Compound; Space group; Functional; Volume [Å³ per atom]
KFeGaH6; C2; DFT (r2SCAN); 10.4
Pt2Cu; I41/amd; MACE-MPA-0 (machine-learned potential); 16.5